Task: estimate the r²SCAN+rVV10 result for CaHfBi2 (space group R-3m).
Answer: plasma frequency 2.47 eV, rms Fermi velocity 6.07 ×10⁵ m/s, resistivity times mean free path 50.7 ×10⁻¹⁶ Ω m², lowest plasma frequency 1.98 eV, highest plasma frequency 2.68 eV and resistivity times mean free path along best axis 43.7 ×10⁻¹⁶ Ω m²

Q: What does r²SCAN+U give for F12NiRb2Rh3 (space group R-3m, rhombohedral)?
A: The plasma frequency is 0.73 eV, the rms Fermi velocity is 1.02 ×10⁵ m/s, the resistivity times mean free path is 108 ×10⁻¹⁶ Ω m², the lowest plasma frequency is 0.01 eV, the highest plasma frequency is 0.90 eV and the resistivity times mean free path along best axis is 71.7 ×10⁻¹⁶ Ω m².

Q: What does r²SCAN give for In12La3Y (space group P4/mmm, tetragonal)?
A: The plasma frequency is 5.34 eV, the rms Fermi velocity is 7.38 ×10⁵ m/s, the resistivity times mean free path is 13.9 ×10⁻¹⁶ Ω m², the lowest plasma frequency is 5.34 eV, the highest plasma frequency is 5.36 eV and the resistivity times mean free path along best axis is 13.9 ×10⁻¹⁶ Ω m².

Task: estimate the r²SCAN result for RhSc2Y2 (space group C2/c, monoclinic).
Answer: plasma frequency 2.04 eV, rms Fermi velocity 2.06 ×10⁵ m/s, resistivity times mean free path 26.0 ×10⁻¹⁶ Ω m², lowest plasma frequency 1.96 eV, highest plasma frequency 2.09 eV and resistivity times mean free path along best axis 25.1 ×10⁻¹⁶ Ω m²

Q: What does r²SCAN give for CuGaNiTi (space group F-43m, cubic)?
A: The plasma frequency is 3.22 eV, the rms Fermi velocity is 3.52 ×10⁵ m/s and the resistivity times mean free path is 17.0 ×10⁻¹⁶ Ω m².

Q: What does r²SCAN give for MgCu4Sb2 (space group P42/mnm)?
A: The plasma frequency is 3.68 eV, the rms Fermi velocity is 6.60 ×10⁵ m/s, the resistivity times mean free path is 25.3 ×10⁻¹⁶ Ω m², the lowest plasma frequency is 3.03 eV, the highest plasma frequency is 4.71 eV and the resistivity times mean free path along best axis is 16.5 ×10⁻¹⁶ Ω m².

Q: What does r²SCAN give for Sb2ScZr3 (space group I4mm, tetragonal)?
A: The plasma frequency is 3.47 eV, the rms Fermi velocity is 3.26 ×10⁵ m/s, the resistivity times mean free path is 15.1 ×10⁻¹⁶ Ω m², the lowest plasma frequency is 2.52 eV, the highest plasma frequency is 3.86 eV and the resistivity times mean free path along best axis is 12.6 ×10⁻¹⁶ Ω m².

Task: estimate the r²SCAN result for BiZrGe2O8 (space group I-4m2).
Answer: plasma frequency 2.40 eV, rms Fermi velocity 3.71 ×10⁵ m/s, resistivity times mean free path 33.8 ×10⁻¹⁶ Ω m², lowest plasma frequency 0.31 eV, highest plasma frequency 2.93 eV and resistivity times mean free path along best axis 22.7 ×10⁻¹⁶ Ω m²

Task: estimate the r²SCAN result for Ta2ZnC (space group P63/mmc).
Answer: plasma frequency 2.77 eV, rms Fermi velocity 4.15 ×10⁵ m/s, resistivity times mean free path 29.7 ×10⁻¹⁶ Ω m², lowest plasma frequency 2.68 eV, highest plasma frequency 2.94 eV and resistivity times mean free path along best axis 28.6 ×10⁻¹⁶ Ω m²

Q: What does r²SCAN give for Ca3SiZn3 (space group C2/m, monoclinic)?
A: The plasma frequency is 3.05 eV, the rms Fermi velocity is 3.96 ×10⁵ m/s, the resistivity times mean free path is 23.0 ×10⁻¹⁶ Ω m², the lowest plasma frequency is 2.07 eV, the highest plasma frequency is 3.72 eV and the resistivity times mean free path along best axis is 15.7 ×10⁻¹⁶ Ω m².

Q: What does r²SCAN give for CoS5U2 (space group C2/c, monoclinic)?
A: The plasma frequency is 0.68 eV, the rms Fermi velocity is 1.43 ×10⁵ m/s, the resistivity times mean free path is 163 ×10⁻¹⁶ Ω m², the lowest plasma frequency is 0.59 eV, the highest plasma frequency is 0.76 eV and the resistivity times mean free path along best axis is 137 ×10⁻¹⁶ Ω m².

Task: estimate the r²SCAN result for CuPt5Rh4 (space group P4/mmm, tetragonal).
Answer: plasma frequency 6.13 eV, rms Fermi velocity 4.36 ×10⁵ m/s, resistivity times mean free path 6.43 ×10⁻¹⁶ Ω m², lowest plasma frequency 5.13 eV, highest plasma frequency 6.57 eV and resistivity times mean free path along best axis 5.39 ×10⁻¹⁶ Ω m²